DFT results

| crystal | symmetry | system | theory | remark | result | observed |
|---|---|---|---|---|---|---|
| amorphous In-Ga-Zn oxide (In:Ga:Zn = 4:1:1) | - | In atom (bonded to 4 O; 3.60 Å from the defect) at an O vacancy (charge 0; the missing O was bonded to 1 In and 2 Ga; nearest metals Ga at 1.4 Å, In at 1.9 Å, Ga at 2.0 Å, In at 3.5 Å and In at 3.6 Å) | r²SCAN | not checked against measurements; a learned potential made the glass; with the core hole its sign may differ | initial-state In 1s binding-energy shift (relative to its element's mean in the defect-free film) 0.33 eV; initial-state In 1s binding-energy shift (relative to the same atom without the defect) -0.06 eV | - |
| InGaZnO₄ (amorphous, low density, 4.75 g/cm³) | - | O atom (bonded to 1 In, 1 Ga and 1 Zn; 2.87 Å from the defect) at an O vacancy holding one H (charge +1; as H on metal; the missing O was bonded to 1 In and 2 Ga; nearest metals In at 2.0 Å, Ga at 2.7 Å, Ga at 2.9 Å, Zn at 3.2 Å and Zn at 3.3 Å) | r²SCAN | such values missed their lab check; a learned potential made the glass; includes a lasting rearrangement of the glass | quadrupole coupling C_Q of ¹⁷O 5.25 MHz; field-gradient asymmetry η 0.31 | - |
| L12 ZrRh₃ | - | - | GGA-PBEsol | - | lattice constant a 3.905 Å | a = 3.928 Å (Cu3Au-type, zirconium-rich limit of homogeneity range) |
| a free-standing (001) film of 4 cation layers cut from anatase (I41/amd) TiO2 | - | bare | HSE06 on r2SCAN+rVV10 geometries | not checked against measurements | surface energy (mean of both faces) 1.10 J/m2; magnitude of the difference between its faces' vacuum levels 0.00 eV | - |
| pristine TiN(100) | - | reaction [C4H3S]* + Ru(EtCp)2 → EtCp* + [C4H3S]Ru(EtCp)* (Ru(EtCp)2 = bis(ethylcyclopentadienyl)ruthenium) at a full inhibitor layer of thiophene (bound by thiophene → C4H3S* + ½ H2; 3.9 per nm²), less one molecule per cell,, 1.78 nm² slab cell, gas phase at 10 Pa | transition-state theory on r2SCAN+rVV10 | not checked against measurements; from a constrained structure, not a true saddle; with estimated vibrations | log10 of the prefactor of the reaction from the adsorbed state in s⁻¹ (250 °C) 13.5; log10 of the rate constant of the reaction from the adsorbed state in s⁻¹ (250 °C) -22.8 | - |
| the aqueous cleavage of the Si-O bond of Si(OH)-O at a corner of the prism Si6O9, on the edge between its two triangles, whose other corners bear H (a cluster model of SiO2) by HF | - | 3 further explicit waters, etchant at 1 mol/L, associative path | ωB97M-V/C-PCM//B3LYP-D4 | this method missed its lab check; the change with temperature is unreliable | log10 of the Eyring rate per bond in s⁻¹ (80 °C, 1 mol/L of etchant) 1.8 | - |
| pristine α-Al₂O₃(0001) | - | ordered monolayer of the carboxylic acid C12H24O2 (R-COOH → RCOO* + H*, R = undecyl, H* on a surface anion), 2.56 molecules/nm², 1 per cell | rev-vdW-DF2 | not checked against measurements | reaction energy per molecule (from the uncoated surface and the gas, negative if favourable) -2.89 eV; reaction energy per area (from the uncoated surface and the gas, negative if favourable) -7.4 eV/nm² | - |
| the gas-phase dissociative electron attachment e⁻ + CH2OMe → CH3OCH + H⁻ | - | parent molecule: methoxymethyl radical | CCSD(T)//ωB97X-D3(BJ) | not checked against measurements | thermochemical threshold energy at 0 K 2.67 eV | - |
| polar orthorhombic (Pca21) ZrO2 with Gd on 6.25% of the cation sites and Ta on 6.25% of the cation sites | - | stress-free, one quasi-random Zr28Gd2Ta2O64 cell, single domain, axis 1 the long one and 3 along the polarization as counted from fluorite | LDA | not checked against measurements | elastic constant C44 84 GPa; elastic constant C55 90 GPa; elastic constant C66 127 GPa | - |
| hexagonal ruthenium | P6₃/mmc, no. 194 | Cl bound to a monovacancy, equilibrated vacancies, P_Cl₂ = 1 bar, provided no compound phase forms | RPBE on rescaled r2SCAN geometries | not checked against measurements | log10 of the solubility in Cl atoms per host atom (100 °C) -56.4; log10 of the solubility in Cl atoms per host atom (400 °C) -33.1; log10 of the solubility in Cl atoms per host atom (800 °C) -22.2 | - |
| undercoordinated Si atom with three Si neighbours near the interface of a HfO₂/SiO₂ stack on Si(001) | - | 0.4 Å into the Si from interface 1, the upper (001) face of Si against SiO2, total charge +1, reaction: Si-H + H on an anion → bare Si + H2 | HSE | one path at one site in one model; the reactants have a lower arrangement; the products have a lower arrangement; this method missed its lab check | reaction energy (final less initial state) 0.37 eV | - |
| C_1 on Ta(110) | - | - | RPBE | not checked against measurements | adsorption energy from the free atom (negative if bound) -8.607 eV | - |
| beta-Si3N4 | P63/m | interstitial C, charge +3, Cs symmetry, local vibrational mode: the 2nd highest of 3 | r²SCAN | - | isotope shift of the harmonic wavenumber (¹³C in place of ¹²C at the defect's C) -29.1 cm-1; isotope shift of the harmonic wavenumber (¹⁵N in place of ¹⁴N at an N 1.42 Å from the defect's C) -7.2 cm-1 | - |
| amorphous WO3 with 4.1 OH per nm² (a model of tungsten's native oxide) | - | tetrakis(dimethylamido)hafnium adsorbed on a full inhibitor layer of (dimethylamino)trimethylsilane (bound by SiMe3(NMe2) + H* → SiC3H9* + C2H7N; 2.7 per nm²), less one molecule per cell,, 1.46 nm² cell | HSE06-D3(BJ)//r2SCAN+rVV10 | not checked against measurements; one patch of a glass that a learned potential made | molecular adsorption energy (negative if bound) -0.88 eV | - |
| CN-covered Al/Co-terminated CoAl(110) | - | cell cross-section 0.91 nm^2 | rev-vdW-DF2 | may be far too high, as forms that rebuild the surface were set aside | work function (12.1 per nm²) 7.89 eV; mean Bader charge per adsorbate (12.1 per nm²) -0.92 e | - |
| hydroxylated β-Ga2O3(010), with 5.8 terminal OH and 5.8 bridging OH per nm² | - | C atom (in C3H9Si; bonded to 3 H and Si; one of 3 alike) of the adsorbed product of the step O-H* + SiMe3(NMe2) → O-SiMe3* + HNMe2, coverage 0.73 per nm² | r2SCAN+rVV10 | the product may have lower forms | bond length C-H 1.09 Å; bond length C-Si 1.87 Å; height above the adsorbate-free surface's top heavy atom 1.8 Å | - |
| gaseous MoO2Cl(OEt) | - | name: chloro(ethoxo)dioxomolybdenum | ωB97M-V//ωB97X-D3(BJ) | - | Mo 4d share of the extra electron's orbital in the relaxed anion 62 %; O 2p share of the extra electron's orbital in the relaxed anion 22 %; Cl 3p share of the extra electron's orbital in the relaxed anion 8 %; share of the extra electron's orbital in the relaxed anion that lies outside the free atoms' occupied shells 6 %; root-mean-square radius of the extra electron's orbital in the relaxed anion 1.6 Å | - |
| bare Cu(111) surface | - | reaction Ru(tmm)(CO)3 → Ru(tmm)(CO)2* + CO* (Ru(tmm)(CO)3 = tricarbonyl(trimethylenemethane)ruthenium) at a full inhibitor layer of trichloro(propyl)silane (bound by Si(nPr)Cl3 → SiC3H7Cl2* + Cl*; 2.0 per nm²), less one molecule per cell,, simulation cell cross-section 1.48 nm² | optB88-vdW//r2SCAN+rVV10 | not checked against measurements; a higher saddle may lie on the way; the inhibitors move aside, over an unknown barrier | transition-state energy (relative to the separated reactants) -0.19 eV; activation barrier (from the adsorbed state) 0.44 eV; shift of the transition-state energy by the inhibitor (inhibited less uninhibited surface, each at its best site) -0.15 eV | - |
| gaseous MoMeCl5 | - | name: pentachloro(methyl)molybdenum | PBE0-D3(BJ)//ωB97X-D3(BJ) | not checked against measurements | vertical ionization energy 9.69 eV; adiabatic ionization energy (the cation is rearranged) 6.75 eV; vertical electron affinity 3.90 eV; adiabatic electron affinity 4.19 eV; anion vertical detachment energy 4.31 eV | - |
| the reaction CH2* + O* → CH* + OH* on Co(0001) | - | - | harmonic transition-state theory on rev-vdW-DF2 | this method missed its lab check on barriers | log10 of the forward rate constant in s⁻¹ (200 °C, per site at unit coverages) 2.4; log10 of the forward rate constant in s⁻¹ (300 °C, per site at unit coverages) 4.3; log10 of the forward rate constant in s⁻¹ (400 °C, per site at unit coverages) 5.6; log10 of the backward rate constant in s⁻¹ (300 °C, per site at unit coverages) 4.0 | - |
| W(110) with 3.5 F per nm² on its terrace | - | etch step *WO + *F → WOF(g) (the W is an adatom, and takes F from the terrace), 1.13 nm² cell | rev-vdW-DF2//r2SCAN+rVV10 | not checked against measurements; a higher saddle may lie on the way; the saddle may be that of another motion | activation barrier 0.38 eV; reverse barrier (from the adsorbed products) 1.17 eV | - |
| monolayer of MoS2, then modified (added O: 0.7 per nm²) | - | recoil ejection of SO from the surface, kick along the outward normal to the group SO as a whole, which has 3 S-Mo bonds to the surface and whose S lies 1.47 Å below the highest atom, 1.40 nm² cell at 0 K | PBEsol on r2SCAN geometries | not checked against measurements | frozen-atom removal energy (to take neutral SO far away with every atom frozen) 4.15 eV | - |
| amorphous SiO2 with 4.1 OH per nm² | - | bis(ethylcyclopentadienyl)ruthenium adsorbed on a full inhibitor layer of acetic acid (bound by AcOH + OH* → C2H3O2* + H2O; 3.4 per nm²), 1.45 nm² cell | r2SCAN+rVV10 | one patch of a glass that a learned potential made; the slab has a lower form | shortest distance from the molecule's C to an inhibitor's H 2.60 Å; height of the precursor's Ru above the undisturbed layer's top heavy atom 0.8 Å; net Bader charge of the adsorbed molecule 0.02 e | - |
| bare Mo(110) surface | - | reaction EtSH → C2H5S* + H* (EtSH = ethanethiol), 1.12 nm² slab cell, gas phase at 10 Pa | transition-state theory on optB88-vdW//r2SCAN+rVV10 | r2SCAN+rVV10 missed its lab check on sticking probabilities; an upper limit; no saddle was found | log10 of the net rate per site in s⁻¹, ignoring competing reactions (150 °C) 4.5; log10 of the net rate per site in s⁻¹, ignoring competing reactions (250 °C) 4.5; log10 of the net rate per site in s⁻¹, ignoring competing reactions (350 °C) 4.4; log10 of the net rate per site in s⁻¹, ignoring competing reactions (450 °C) 4.4 | - |